DFT results

CaAl$_2$Ge$_2$ in P$\bar{3}$m1, #164, lattice parameters set to CaAl$_2$Si$_2$ values; PBE; density of states within about 0.2 eV of the Fermi level 0.115 states/eV per atom